crystal & space group & theory & ⟨dNN⟩ (Ru site, 7-fold coordination) [Å] \\
\hline
ruarsite (RuAsS) & P21/c & PBEsol & 2.447 \\